When CaPt3B (space group P4mm) is calculated with AM05, the N(E) within ~0.2 eV of E_F is 0.336 states/eV per atom.

When CuRu₃Y₂ (space group No. 166) ((0001) in-plane biaxial strain of +3.6%, no out-of-plane cell relaxation) is calculated with DFT (r2SCAN), the N(E) within ~0.2 eV of E_F is 1.145 states/eV per atom, the elastic strain energy is 50.17 meV atom⁻¹ and the ⟨σ_∥⟩ (tension positive) is 11.78 GPa.